{"compound": "2×1-reconstructed (100) face of silicon with each row consisting of identically oriented OH–Si–Si–H dimers", "system": "band of the twist of CH2 bonded to C and N (the higher in wavenumber of 2 such; 2 modes per cell) at the reacting site after the step O-H* + Hf(NEtMe)4 → O-Hf(NEtMe)3* + HNEtMe, cell area 1.2 nm²", "method": "r2SCAN+rVV10", "remark": "the product may have lower forms", "intensity-weighted band centre (harmonic) [1/cm]": 1341}
{"compound": "α-cristobalite SiO₂(101) surface with 4.9 single silanol groups per nm²", "system": "band of the antisymmetric deformation of SiH3 bonded to O (2 modes per cell) at the reacting site after the step Hf-O-H* + SiH3(NiPr2) → Hf-O-SiH3* + HNiPr2 (earlier: HfCl4 binds at O-H and loses Cl as HCl, then H2O replaces the grafted group's Cl with OH, releasing HCl (three times)), cell area 1.6 nm²", "method": "rev-vdW-DF2", "remark": "such values missed their lab check in r2SCAN+rVV10; the product may have lower forms", "intensity-weighted band centre (harmonic) [1/cm]": 928}
{"compound": "hydroxylated α-Al₂O₃(0001) (15.3 bridging OH/nm²)", "system": "band of the O-H stretch of hydrogen-bonded OH bonded to two Al (the 2nd highest in wavenumber of 3 such; one mode per cell) at the reacting site after the step O-H* + SiMe3Cl → O-SiMe3* + HCl, cell area 1.4 nm²", "method": "GGA-PBEsol", "remark": "such values missed their lab check in r2SCAN+rVV10; the product may have lower forms", "harmonic vibrational wavenumber ν̃ [1/cm]": 3577}
{"compound": "β-Si₃N₄(0001) covered with NH₂ (6.0 nm⁻²) and NH (6.0 nm⁻²)", "system": "band of the rock of CH3 bonded to Si (the 3rd highest in wavenumber of 3 such; 2 modes per cell) at the reacting site after the step N-H* + SiMe3Cl → N-SiMe2Cl* + CH4, cell area 1.5 nm²", "method": "rev-vdW-DF2", "remark": "such values missed their lab check in r2SCAN+rVV10; the product may have lower forms", "intensity-weighted band centre (harmonic) [1/cm]": 690}